Computed values

compound & observed & functional & remark & highest spin magnetic moment among all atomic sites [μB] \\
\hline
hausmannite (trimanganese tetroxide) & ordered moment = 3.78 μB (hausmannite, for Mn, 29 K, tetrahedral A site) & r2SCAN & not the ground state & 4.427 \\